First-principles data

Σ15 (5-12)[11-2] symmetric tilt grain boundary in CsCl-type IrAl by PBEsol + spin-orbit coupling + Landauer transport (remark: the same calculation in r2SCAN missed its lab check on pure metals' clean boundaries) => RA product 6.80 fΩ m², average electron reflection coefficient 67.9 %, ballistic Landauer conductance per unit area 0.09991 ×10¹⁵ S/m²
Σ37 (750)[001] symmetric tilt grain boundary in bcc W by PBEsol + Landauer transport (remark: the same calculation in r2SCAN missed its lab check) => RA product 1.13 fΩ m², average electron reflection coefficient 50.5 %, ballistic Landauer conductance per unit area 0.4482 ×10¹⁵ S/m²
C11b MoSi$_{2}$ grain boundary (asymmetric, 59°, planes (-9 3 4)/(7 -1 -16)) by PBEsol + Landauer transport (remark: the same calculation in r2SCAN missed its lab check on pure metals' clean boundaries; sensitive to the cell, as the crystal has few channels; a form of nearly equal energy has another resistance) => RA product 17.8 fΩ m², ⟨R⟩ for electrons impinging from the (-9 3 4) grain 68.9 %, ⟨R⟩ for electrons impinging from the (7 -1 -16) grain 74.1 %, ballistic Landauer conductance per unit area 0.04007 ×10¹⁵ S/m²
the Σ21 (4-21)[11-2] symmetric tilt grain boundary in fcc Cu by r²SCAN + Landauer transport (remark: this method missed its lab check) => RA product 0.105 fΩ m², average electron reflection coefficient 10.7 %, ballistic Landauer conductance per unit area 1.022 ×10¹⁵ S/m²
the CsCl-type RuAl(110) / 7.9 H atoms per nm² / CsCl-type RuAl(110) junction, listed from the bottom up, close-packed rows parallel by LAK + Landauer transport (remark: the same calculation in r2SCAN missed its lab check on sharp joins of pure metals; an idealized interface) => RA product 0.280 fΩ m², average electron reflection coefficient 27.5 %, ballistic Landauer conductance per unit area 0.9825 ×10¹⁵ S/m²
the fcc Cu(111) / 7 atomic planes of bcc Mo(110) / fcc Cu(111) junction, listed from the bottom up, matched at 10:8:10 surface cells, strained by up to 1.1%, each crystal's close-packed rows turned from the last one's by 6° then 6°, the two leads aligned by LAK + Landauer transport (remark: the same calculation in r2SCAN missed its lab check on sharp joins of pure metals; an idealized interface) => RA product 2.18 fΩ m², average electron reflection coefficient 70.8 %, ballistic Landauer conductance per unit area 0.3253 ×10¹⁵ S/m²
the Σ43 (335)[1-10] symmetric tilt grain boundary in bcc Mo by PBEsol + Landauer transport (remark: the same calculation in r2SCAN missed its lab check) => RA product 0.664 fΩ m², average electron reflection coefficient 45.2 %, ballistic Landauer conductance per unit area 0.6805 ×10¹⁵ S/m²
hcp Ru(0001) / hcp Ru(0001) interface with 12.3 F atoms per nm² inserted, listed in order from bottom to top, close-packed rows aligned in plane by LAK + Landauer transport (remark: the same calculation in r2SCAN missed its lab check on sharp joins of pure metals; an idealized interface) => RA product 3.86 fΩ m², average electron reflection coefficient 86.8 %, ballistic Landauer conductance per unit area 0.2248 ×10¹⁵ S/m²